{"compound": "monoclinic cesium strontium yttrium arsenide (CsSr4YAs4)", "space_group": "P21/m", "method": "r2SCAN meta-GGA", "mass density [g/cm^3]": 3.95, "formation energy with respect to competing phases [meV per atom]": 114, "E_coh per atom [eV atom⁻¹]": 3.57}
{"compound": "tetragonal zirconium nickel phosphide (ZrNiP2)", "space_group": "P4/nmm", "method": "r2SCAN meta-GGA", "mass density [g/cm^3]": 6.07, "formation energy with respect to competing phases [meV per atom]": 26, "E_coh per atom [eV atom⁻¹]": 5.30, "total DOS at the Fermi energy [per eV per atom]": 0.26}
{"compound": "trigonal Cr-Zn compound Cr2Zn", "space_group": "P-3m1", "method": "r2SCAN meta-GGA", "mass density [g/cm^3]": 6.93, "formation energy with respect to competing phases [meV per atom]": 166, "E_coh per atom [eV atom⁻¹]": 2.71, "total DOS at the Fermi energy [per eV per atom]": 0.66}
{"compound": "rhombohedral aluminum bismuth phosphide (Al5BiP4)", "space_group": "R-3m", "method": "r2SCAN+rVV10", "mass density [g/cm^3]": 3.43, "formation energy with respect to competing phases [meV per atom]": 97, "E_coh per atom [eV atom⁻¹]": 4.03, "total DOS at the Fermi energy [per eV per atom]": 0.14}
{"compound": "KTa20Te10", "space_group": "I4/m", "method": "r2SCAN meta-GGA", "mass density [g/cm^3]": 10.68, "formation energy with respect to competing phases [meV per atom]": 46, "E_coh per atom [eV atom⁻¹]": 6.16, "total DOS at the Fermi energy [per eV per atom]": 0.79}
{"compound": "orthorhombic Mg-Fe-Ga compound MgFeGa", "space_group": "Cmcm", "method": "r2SCAN meta-GGA", "mass density [g/cm^3]": 5.36, "formation energy with respect to competing phases [meV per atom]": 38, "E_coh per atom [eV atom⁻¹]": 3.18, "total DOS at the Fermi energy [per eV per atom]": 0.39}
{"compound": "chromium aluminum carbide MAX phase", "method": "r2SCAN meta-GGA", "mass density [g/cm^3]": 5.27, "formation energy with respect to competing phases [meV per atom]": -7, "E_coh per atom [eV atom⁻¹]": 4.68, "total DOS at the Fermi energy [per eV per atom]": 0.44, "observed": "density = 5.24 g/cm³ (theoretical (X-ray) density)"}
{"compound": "CoTiO3", "space_group": "R-3", "method": "r2SCAN+U", "mass density [g/cm^3]": 4.97, "formation energy with respect to competing phases [meV per atom]": -1, "observed": "density = 4.986 g/cm³ (ilmenite type, 298 K, X-ray diffraction)"}
{"compound": "monoclinic bismuth palladium sulfide (Bi2Pd3S6)", "space_group": "C2/m", "method": "r2SCAN+rVV10", "mass density [g/cm^3]": 6.72, "E_coh per atom [eV atom⁻¹]": 3.76}
{"compound": "orthorhombic Co-Ni compound Co2Ni", "space_group": "Immm", "method": "r2SCAN meta-GGA", "mass density [g/cm^3]": 9.19, "formation energy with respect to competing phases [meV per atom]": 37, "E_coh per atom [eV atom⁻¹]": 4.68, "total DOS at the Fermi energy [per eV per atom]": 1.06}
{"compound": "cubic Sc-Co-In compound ScCo2In", "space_group": "Fm-3m", "method": "r2SCAN meta-GGA", "mass density [g/cm^3]": 7.48, "formation energy with respect to competing phases [meV per atom]": 60, "E_coh per atom [eV atom⁻¹]": 4.19, "total DOS at the Fermi energy [per eV per atom]": 0.55}
{"compound": "orthorhombic tantalum cobalt boride (Ta3CoB4)", "space_group": "Amm2", "method": "r2SCAN meta-GGA", "mass density [g/cm^3]": 12.85, "formation energy with respect to competing phases [meV per atom]": 79, "E_coh per atom [eV atom⁻¹]": 7.35, "total DOS at the Fermi energy [per eV per atom]": 0.32}
{"compound": "cubic calcium lanthanum gallium antimonide (Ca3LaGaSb4)", "space_group": "P-43n", "method": "r2SCAN meta-GGA", "mass density [g/cm^3]": 4.79, "formation energy with respect to competing phases [meV per atom]": 17, "E_coh per atom [eV atom⁻¹]": 3.67}
{"compound": "monoclinic copper gallium selenide (Cu3GaSe3)", "space_group": "Cm", "method": "r2SCAN meta-GGA", "mass density [g/cm^3]": 5.93, "formation energy with respect to competing phases [meV per atom]": 69, "E_coh per atom [eV atom⁻¹]": 3.49}
{"compound": "orthorhombic titanium vanadium carbide (Ti3VC4)", "space_group": "Cmmm", "method": "r2SCAN meta-GGA", "mass density [g/cm^3]": 5.14, "formation energy with respect to competing phases [meV per atom]": 14, "E_coh per atom [eV atom⁻¹]": 7.02, "total DOS at the Fermi energy [per eV per atom]": 0.29}
{"compound": "triclinic zinc hafnium nitride (Zn4HfN4)", "space_group": "P1", "method": "r2SCAN meta-GGA", "mass density [g/cm^3]": 7.76, "formation energy with respect to competing phases [meV per atom]": 67, "E_coh per atom [eV atom⁻¹]": 3.96}
{"compound": "triclinic Ni2TeS2", "space_group": "P-1", "method": "r2SCAN+rVV10", "mass density [g/cm^3]": 5.73, "formation energy with respect to competing phases [meV per atom]": 45, "E_coh per atom [eV atom⁻¹]": 4.08, "total DOS at the Fermi energy [per eV per atom]": 0.43}
{"compound": "tetragonal manganese iron sulfide (Mn2FeS3)", "space_group": "I-4m2", "method": "r2SCAN meta-GGA", "mass density [g/cm^3]": 3.54, "formation energy with respect to competing phases [meV per atom]": 23, "E_coh per atom [eV atom⁻¹]": 4.24}
{"compound": "Sc2TiN3", "space_group": "I4/mmm", "method": "r2SCAN meta-GGA", "mass density [g/cm^3]": 4.67, "formation energy with respect to competing phases [meV per atom]": 22, "E_coh per atom [eV atom⁻¹]": 6.60, "total DOS at the Fermi energy [per eV per atom]": 0.23}
{"compound": "monoclinic bismuth gallium tin telluride (Bi2GaSnTe6)", "space_group": "P21/m", "method": "r2SCAN+rVV10", "mass density [g/cm^3]": 6.83, "formation energy with respect to competing phases [meV per atom]": 25, "E_coh per atom [eV atom⁻¹]": 2.93, "total DOS at the Fermi energy [per eV per atom]": 0.27}
{"compound": "monoclinic Ca-Mg-Zn-Bi compound CaMg3Zn2Bi4", "space_group": "C2/m", "method": "r2SCAN+rVV10", "mass density [g/cm^3]": 6.60, "E_coh per atom [eV atom⁻¹]": 2.45, "total DOS at the Fermi energy [per eV per atom]": 0.011}
{"compound": "Co2Si", "space_group": "Pnma", "method": "r2SCAN meta-GGA", "mass density [g/cm^3]": 7.74, "formation energy with respect to competing phases [meV per atom]": 4, "E_coh per atom [eV atom⁻¹]": 5.02, "total DOS at the Fermi energy [per eV per atom]": 0.47, "observed": "density = 7.28 g/cm³ (C37)"}
{"compound": "rhombohedral tungsten chromium cobalt silicide (W4CrCo6Si)", "space_group": "R-3m", "method": "DFT (PBEsol)", "mass density [g/cm^3]": 13.71, "formation energy with respect to competing phases [meV per atom]": 1, "total DOS at the Fermi energy [per eV per atom]": 0.81}
{"compound": "IrTe2", "space_group": "P-3m1", "method": "r2SCAN+rVV10", "mass density [g/cm^3]": 10.17, "E_coh per atom [eV atom⁻¹]": 4.51, "total DOS at the Fermi energy [per eV per atom]": 0.566, "observed": "density = 10.3 g/cm³ (X-ray density)"}
{"compound": "orthorhombic barium tungsten selenide (BaWSe4)", "space_group": "Pnma", "method": "r2SCAN+rVV10", "mass density [g/cm^3]": 5.66, "formation energy with respect to competing phases [meV per atom]": 138, "E_coh per atom [eV atom⁻¹]": 4.56}
{"compound": "monoclinic copper iron scandium oxide (CuFeScO4)", "space_group": "P2/m", "method": "r2SCAN+U", "mass density [g/cm^3]": 4.79, "formation energy with respect to competing phases [meV per atom]": 61}
{"compound": "tetragonal lithium cobalt telluride (LiCoTe)", "space_group": "P4/nmm", "method": "r2SCAN meta-GGA", "mass density [g/cm^3]": 5.90, "E_coh per atom [eV atom⁻¹]": 3.27, "total DOS at the Fermi energy [per eV per atom]": 0.633}
{"compound": "monoclinic thallium tin tantalum oxide (Tl2Sn2TaO5)", "space_group": "Pc", "method": "r2SCAN meta-GGA", "mass density [g/cm^3]": 8.47, "formation energy with respect to competing phases [meV per atom]": 28, "E_coh per atom [eV atom⁻¹]": 5.06, "total DOS at the Fermi energy [per eV per atom]": 0.12}
{"compound": "monoclinic iron tin selenide (FeSnSe3)", "space_group": "P21/m", "method": "r2SCAN+rVV10", "mass density [g/cm^3]": 5.62, "formation energy with respect to competing phases [meV per atom]": 28, "E_coh per atom [eV atom⁻¹]": 3.70, "total DOS at the Fermi energy [per eV per atom]": 0.09}
{"compound": "cubic iron cobalt nitride (Fe3CoN)", "space_group": "Pm-3m", "method": "r2SCAN meta-GGA", "mass density [g/cm^3]": 7.45, "formation energy with respect to competing phases [meV per atom]": 137, "E_coh per atom [eV atom⁻¹]": 4.72, "total DOS at the Fermi energy [per eV per atom]": 0.96}
{"compound": "cubic magnesium selenide", "space_group": "Fm-3m", "method": "r2SCAN meta-GGA", "mass density [g/cm^3]": 3.03, "formation energy with respect to competing phases [meV per atom]": 147, "E_coh per atom [eV atom⁻¹]": 3.44, "observed": "MgSe (cubic): density = 4.2 g/cm³; MgSe (phase not stated): cohesive energy = 662 kJ/mol (heats of formation)"}
{"compound": "monoclinic barium chromium tin sulfide (BaCr2SnS5)", "space_group": "P21/c", "method": "r2SCAN meta-GGA", "mass density [g/cm^3]": 3.83, "formation energy with respect to competing phases [meV per atom]": 29, "E_coh per atom [eV atom⁻¹]": 4.24}